With r²SCAN, we obtain for (3Cl + 1P + 1Si)/Si(001) in geometry 480666 an E − E_start of -0.26 eV.